- RhPtIn$_2$ (P4/mmm): r2SCAN imaginary dielectric function ε$_2$ (interband only) at 0.5 eV 49, imaginary dielectric function ε$_2$ (interband only) at 0.75 eV 34, imaginary dielectric function ε$_2$ (interband only) at 1 eV 18, imaginary dielectric function ε$_2$ (interband only) at 1.25 eV 11, imaginary dielectric function ε$_2$ (interband only) at 1.5 eV 10, imaginary dielectric function ε$_2$ (interband only) at 2 eV 10
- CsCrGeTe$_3$ (P2$_1$/m): r2SCAN+rVV10 shifted to the HSE06 gap long-wavelength refractive index 3.30, high-frequency dielectric constant 10.9, index of refraction n for 589 nm light 3.18, optical birefringence (λ → ∞) 1.030, Δn(589 nm) 0.640, direct optical absorption onset E$_{onset}$ at 1 μm⁻¹ 1.06 eV
- CuMn5O12 (C2/m): r2SCAN+U+rVV10 E above hull 126 meV/atom, calculated density 4.71 g/cm³
- Y$_5$Nb$_2$O$_{12}$ (C2/m): r2SCAN elastic tensor component C$_{46}$ 8.1 GPa
- Ba(OH)Br (Pnma): r2SCAN shifted to the HSE06 gap long-wavelength refractive index 1.75, high-frequency dielectric constant 3.07, index of refraction n for 589 nm light 1.78, optical birefringence (λ → ∞) 0.039, Δn(589 nm) 0.043, Abbe value 40
- Na$_2$LiGdBr$_6$ (R3): r2SCAN+rVV10 mean atomic volume 28.7 A^3/atom
- Li2PuSn3Se6 (C2/m): r2SCAN+rVV10 mean atomic volume 24.9 A^3/atom
- rhenium ditelluride (P-1): r2SCAN+rVV10 mean atomic volume 25.8 A^3/atom
- Cs$_2$ReO$_2$S$_2$ (C2/c): HSE06 calculated bandgap 1.69 eV
- CoF2 (Pnma): r2SCAN+U Co-site V$_{zz}$ 8.94 ×10²¹ V/m², η of the EFG at Co 0.43, magnitude of the Co quadrupole coupling constant 90.8 MHz, frequency of the uppermost Co NQR line 19.1 MHz
- Y5CTe5 (C2/m): r2SCAN+rVV10 volume-normalized absorption cross section of a small nanosphere in water (400–700 nm) 8.0 μm²/μm³, volume-normalized absorption cross section of a small nanosphere in water (700–1350 nm) 1.7 μm²/μm³
- Ni$_{15}$PdGe$_4$ (P4/mmm): r2SCAN net spin moment 0.21 μB per atom
- In$_3$Ga$_5$O$_{12}$ (Ia-3d): HSE06 calculated smallest direct gap 3.39 eV, bandgap calculated with spin–orbit coupling (SOC) 3.39 eV
- TiAsTe4 (C2/m): r2SCAN+rVV10 450 nm reflectance 53 %, 550 nm reflectance 46 %, 633 nm reflectance 46 %, 650 nm reflectance 48 %
- MgIn (Pmma): r2SCAN avg. Bader charge (Mg) 1.43 e, avg. Bader charge (In) -1.43 e
- InAlIrO$_6$ (P-31c): r2SCAN In-site V$_{zz}$ -1.82 ×10²¹ V/m², η of the EFG at In 0.43, magnitude of the In quadrupole coupling constant 34.0 MHz, frequency of the uppermost In NQR line 5.58 MHz, Al-site V$_{zz}$ 0.37 ×10²¹ V/m², η of the EFG at Al 0.11